rhombohedral AuInSTe (R3m) (at 1.5 gigapascals) was studied in DFT-PBE, where its lattice parameter along the a axis equals 4.300 Å, its lattice parameter c equals 21.26 Å, its mass per unit volume equals 6.900 g/cm3, its mean nearest-neighbour distance equals 2.558 Å, its min. Te–1NN distance equals 2.846 Å and its first-shell Te bond distance (max.) equals 2.846 Å. Within DFT-PBE, rhombohedral ordered KTa$_{0.5}$Nb$_{0.5}$O$_{3}$ (R3m) ((0001) biaxial strain, ε = +4.5%) is found to have a lattice parameter along the a axis of 5.969 Å, a lattice parameter c of 13.81 Å, a mass per unit volume of 5.240 g/cm3, a mean nearest-neighbour distance of 2.083 Å, a min. O–1NN distance of 1.902 Å and a first-shell O bond distance (max.) of 2.255 Å. In2GeSiO7 (Cm) (+1.2% biaxial strain in the (010) plane) was studied in DFT-PBE, where its lattice parameter along the a axis equals 6.802 Å, its length of lattice vector b equals 8.746 Å, its lattice parameter c equals 4.947 Å, its mass per unit volume equals 5.114 g/cm3, its mean nearest-neighbour distance equals 1.778 Å and its min. O–1NN distance equals 1.627 Å. In4GaP3Sb2 (R3m) was studied in DFT-PBEsol, where its lattice parameter along the a axis equals 4.271 Å, its lattice parameter c equals 52.88 Å, its mass per unit volume equals 5.162 g/cm3, its mean nearest-neighbour distance equals 2.576 Å, its min. In–1NN distance equals 2.533 Å and its first-shell In bond distance (max.) equals 2.811 Å. Within DFT-r2SCAN, Pb2SbBr (P3m1) (+1.5% biaxial strain in the (0001) plane) is found to have a lattice parameter along the a axis of 4.607 Å, a lattice parameter c of 8.514 Å, a mass per unit volume of 6.538 g/cm3, a mean nearest-neighbour distance of 3.117 Å, a min. Br–1NN distance of 3.158 Å and a first-shell Br bond distance (max.) of 3.446 Å. Within DFT-r2SCAN, tetragonal ordered CdS$_{0.6}$Se$_{0.4}$ (I$\bar{4}$m2) is found to have a lattice parameter along the a axis of 4.236 Å, a lattice parameter c of 29.84 Å, a mass per unit volume of 5.063 g/cm3 and a mean nearest-neighbour distance of 2.582 Å. monoclinic ordered CsGeCl$_{1.5}$Br$_{1.5}$ (Cm) ((001) biaxial strain, ε = -1.2%) was studied in DFT (LDA), where its lattice parameter along the a axis equals 7.407 Å, its length of lattice vector b equals 7.387 Å, its lattice parameter c equals 10.58 Å, its mass per unit volume equals 4.343 g/cm3, its mean nearest-neighbour distance equals 2.749 Å and its min. Cs–1NN distance equals 3.603 Å. Within DFT-r2SCAN, orthorhombic Ta$_{2}$NbW$_{3}$ (Cmmm) ((001) biaxial strain, ε = +1%) is found to have a lattice parameter along the a axis of 3.258 Å, a length of lattice vector b of 4.644 Å, a lattice parameter c of 13.47 Å, a mass per unit volume of 16.41 g/cm3, a mean nearest-neighbour distance of 2.771 Å and a min. Ta–1NN distance of 2.768 Å.